Computed values

## an α-In2Se3-type monolayer of Ga2S3, in a form with sixfold metals and the middle anion centred (AbCaB), on its own relaxed lattice
LDA results
remark: not checked against measurements
total energy referenced to the polar state: 282.20 meV per 5-atom cell